Simulation summary

## Tc2MnKO8 in P-3m1, #164
r²SCAN results
spin-wave stiffness: 126 meV Å²
exchange constant A: 1.0 pJ/m

## RuNi5 in Cmmm, #65
r²SCAN results
spin-wave stiffness: 989 meV Å²
exchange constant A: 34 pJ/m

## Cu3Ni4ZrO12 in Im-3
r²SCAN results
spin-wave stiffness: 363 meV Å²
exchange constant A: 4.0 pJ/m

## Rb6AsF12 in R-3, #148
r²SCAN results
spin-wave stiffness: 279 meV Å²
exchange constant A: 0.24 pJ/m

## AlCrHf2 in P4/mmm, #123
r²SCAN results
spin-wave stiffness: 770 meV Å²
exchange constant A: 3.1 pJ/m

## NiYO3 in R-3c, #167
r²SCAN results
spin-wave stiffness: 561 meV Å²
exchange constant A: 4.3 pJ/m

## ZrFeSi in Pnma
r²SCAN results
spin-wave stiffness: 593 meV Å²
exchange constant A: 10 pJ/m